First-principles data

LiAg3Ge2O6 [P21] by GGA-PBEsol (remark: doubtful: the cell and its end members may not have kept one structure) => mixing enthalpy with respect to P212121 Ag2GeO3 and P212121 Li2GeO3 4.821 meV/atom